Computed values

a 2-atom Re cluster on Pt(111), lowest flat-lying form by r²SCAN+rVV10 (remark: the program warned about an electronic state) -> shortest Re-Re distance in the cluster 2.25 Å, minimum distance to surface Pt atoms 2.42 Å, cluster net charge from Bader analysis 1.00 e, sum of the Hirshfeld spin moments of the cluster atoms 0.0 μ_B, adhesion energy of the cluster to the support, without cluster relaxation energy (positive = attractive) 8.70 eV
Re_3/(2×1)-O/W(110) (θ_O = 0.5 ML, O at 3-fold hollow sites), putative ground state, reactive adsorption included by r²SCAN+rVV10 (remark: it reacts with the surface, and a lower structure may well be missing) -> shortest Re-Re distance in the cluster 2.58 Å, minimum distance to surface O atoms 1.82 Å, cluster net charge from Bader analysis 1.88 e, sum of the Hirshfeld spin moments of the cluster atoms 0.0 μ_B, adhesion energy of the cluster to the support, without cluster relaxation energy (positive = attractive) 14.65 eV
Re_3 cluster on the clean Ta-terminated θ-TaN(0001) surface, most stable of the structures adsorbed flat by DFT (PBEsol) -> shortest Re-Re distance in the cluster 2.42 Å, minimum distance to surface Ta atoms 2.48 Å, cluster net charge from Bader analysis -1.81 e, sum of the Hirshfeld spin moments of the cluster atoms 0.0 μ_B, adhesion energy of the cluster to the support, without cluster relaxation energy (positive = attractive) 16.55 eV